Simulation summary

r2SCAN gives Ca2Pd9Ge3 in C2/c a crystal density of 8.98 g/cm^3, an energy above the lowest-energy combination of other phases of -9 meV atom⁻¹, an energy of cohesion of 4.42 eV atom⁻¹ and an electronic density of states at the Fermi level N(E_F) of 0.40 per eV per atom.
r2SCAN gives Au₈(AsO₄)₇(PO₄) in C2 a crystal density of 6.00 g/cm^3, an energy above the lowest-energy combination of other phases of 1 meV atom⁻¹ and an energy of cohesion of 3.79 eV atom⁻¹.
r2SCAN predicts that NbTe₅ in Cmcm has a crystal density of 5.88 g/cm^3, an energy above the lowest-energy combination of other phases of 48 meV atom⁻¹, an energy of cohesion of 3.23 eV atom⁻¹ and an electronic density of states at the Fermi level N(E_F) of 0.33 per eV per atom.
r2SCAN gives CsErZnTe₃ in Cmcm a crystal density of 5.69 g/cm^3 and an energy above the lowest-energy combination of other phases of -26 meV atom⁻¹. As measured, it has a density of 5.916 g/cm³ (orthorhombic, 153 K, calculated from X-ray cell).
r2SCAN+rVV10 predicts that MnNi₃Ge₂ in P6₃/mmc has a crystal density of 8.51 g/cm^3, an energy above the lowest-energy combination of other phases of 26 meV atom⁻¹, an energy of cohesion of 4.68 eV atom⁻¹ and an electronic density of states at the Fermi level N(E_F) of 0.55 per eV per atom.
r2SCAN gives Sn₁₁ReO₂₄ in Pmmm a crystal density of 7.19 g/cm^3, an energy above the lowest-energy combination of other phases of 21 meV atom⁻¹ and an energy of cohesion of 4.93 eV atom⁻¹.
r2SCANh predicts that Ga₁₅Mo₈AsO₄₈ in Fmm2 has a crystal density of 6.01 g/cm^3 and an energy above the lowest-energy combination of other phases of 71 meV atom⁻¹.
r2SCAN+D4 gives Ge₂SeS in P2₁/m a crystal density of 4.71 g/cm^3 and an energy above the lowest-energy combination of other phases of 23 meV atom⁻¹.